DFT results

MACE-MPA-0 (machine-learned potential) predicts that Sn2Al19Cu3Ca6 in P1 (two solute atoms near each other) has an E_int of the pair (< 0 for attraction) of 0.383 eV.

PET-OMat-S (machine-learned potential) gives GaSi5N8 in Pm (close pair) an E_int of the pair (< 0 for attraction) of 1.322 eV.

vdW-DF gives Pt4S2SbSe5 in P3m1 (distant pair) (remark: doubtful: it includes the strain energy of another functional's geometry) an E_int of the pair (< 0 for attraction) of -0.174 eV.

LDA predicts that Ga6Al12P3Si2As13 in P31m (close pair) has an E_int of the pair (< 0 for attraction) of -0.267 eV.

WC gives Si7Sb in R3m (two solute atoms near each other) (remark: doubtful: it includes the strain energy of another functional's geometry) an E_int of the pair (< 0 for attraction) of 0.256 eV.

r2SCAN+rVV10 gives Sn2Ti2AsSe7 in Cm (two solute atoms near each other) (remark: doubtful: it includes the strain energy of another functional's geometry) an E_int of the pair (< 0 for attraction) of -0.545 eV.

AM05 gives ordered LiI0.875Br0.125 in I4/mmm (distant pair) (remark: doubtful: it includes the strain energy of another functional's geometry) an E_int of the pair (< 0 for attraction) of 0.015 eV.

PBE predicts that Si8Ge7S in R3m (distant pair) (remark: doubtful: it includes the strain energy of another functional's geometry) has an E_int of the pair (< 0 for attraction) of 0.352 eV.

PBEsol gives CdPd5Au3In3Sn3 in P3 (middle pair) (remark: doubtful: the cell, or its vacuum, may be too small for this result) an E_int of the pair (< 0 for attraction) of -0.057 eV.

MACE-MPA-0+D3(BJ) (machine-learned potential) predicts that Sr3Mg5AlSb6 in C2/m (close pair) has an E_int of the pair (< 0 for attraction) of 0.174 eV.

PBEsol gives Ti6Si6C11As in P3m1 (middle dopant–dopant configuration) an E_int of the pair (< 0 for attraction) of -0.860 eV.

PET-OMAD-S (machine-learned potential) gives Ta6S6AsSe5 in Cm (two solute atoms near each other) (remark: doubtful: it includes the strain energy of another functional's geometry) an E_int of the pair (< 0 for attraction) of -0.252 eV.

MACE-MPA-0 (machine-learned potential) predicts that Zr2Mo2S7Br in Cm (far pair) (remark: doubtful: it includes the strain energy of another functional's geometry) has an E_int of the pair (< 0 for attraction) of 1.077 eV.

r²SCAN predicts that MnLi2Na4BrCl7 in P42/mmc (middle dopant–dopant configuration) (remark: doubtful: it includes the strain energy of another functional's geometry) has an E_int of the pair (< 0 for attraction) of -0.012 eV.

PET-OMat-S (machine-learned potential) gives Ge3Sc6Sb6As2Te19 in Cm (two solute atoms near each other) (remark: doubtful: it includes the strain energy of another functional's geometry) an E_int of the pair (< 0 for attraction) of -0.761 eV.

r2SCAN+D3(BJ) gives Cd4Zn4SbSe5Te2 in P1 (close pair) (remark: doubtful: it includes the strain energy of another functional's geometry) an E_int of the pair (< 0 for attraction) of -1.135 eV.

LDA predicts that Sn7AlTe8 in Fmm2 (two solute atoms near each other) (remark: doubtful) has an E_int of the pair (< 0 for attraction) of 0.210 eV.

r2SCAN+rVV10 predicts that Mo4S2AsTe5 in P3m1 (distant pair) (remark: doubtful) has an E_int of the pair (< 0 for attraction) of 0.336 eV.

PBEsol gives AlHf5N8 in I-4m2 (distant pair) an E_int of the pair (< 0 for attraction) of -0.029 eV.

PBE gives CdNa8Sb3 in P-6 (distant pair) (remark: doubtful: it includes the strain energy of another functional's geometry) an E_int of the pair (< 0 for attraction) of 0.000 eV.

PET-OMat-S (machine-learned potential) gives Ag5ZnSb2 in Cm (middle dopant–dopant configuration) an E_int of the pair (< 0 for attraction) of -0.088 eV.

rSCAN predicts that In3Al5GaN9 in P3 (far pair) (remark: doubtful: it includes the strain energy of another functional's geometry) has an E_int of the pair (< 0 for attraction) of 0.019 eV.

r2SCAN+SOC gives Th3YP7Cl in P1 (two solute atoms near each other) (remark: doubtful: it includes the strain energy of another functional's geometry) an E_int of the pair (< 0 for attraction) of 0.636 eV.

PBEsol gives FeGa7Se8 in Cm (middle dopant–dopant configuration) (remark: doubtful: it includes the strain energy of another functional's geometry) an E_int of the pair (< 0 for attraction) of 0.020 eV.

PBEsol predicts that Ga8As7S in Cm (two solute atoms near each other) (remark: doubtful) has an E_int of the pair (< 0 for attraction) of -0.023 eV.

PBE gives AlSi5Ge6 in P3m1 (two solute atoms near each other) (remark: doubtful) an E_int of the pair (< 0 for attraction) of 0.312 eV.

PET-MAD-S 1.6 (machine-learned potential) gives Mg9Te8S in R3m (distant pair) an E_int of the pair (< 0 for attraction) of -0.100 eV.

PBEsol+D3(BJ) predicts that As15Te in C2/m (two solute atoms near each other) (remark: doubtful: it includes the strain energy of another functional's geometry) has an E_int of the pair (< 0 for attraction) of -0.020 eV.

LDA predicts that Mo2Ti10Zr3N15 in C2/m (distant pair) (remark: doubtful: it includes the strain energy of another functional's geometry) has an E_int of the pair (< 0 for attraction) of 0.010 eV.

MACE-MPA-0 (machine-learned potential) predicts that ordered Ga1.5Al4.5O8N in P1 (middle dopant–dopant configuration) has an E_int of the pair (< 0 for attraction) of 0.817 eV.

PBEsol predicts that Ga7InAs7Se in P1 (two solute atoms near each other) has an E_int of the pair (< 0 for attraction) of 0.108 eV.

MACE-MPA-0 (machine-learned potential) predicts that ordered Ge4.5Si12.5P in Cm (two solute atoms near each other) has an E_int of the pair (< 0 for attraction) of 0.279 eV.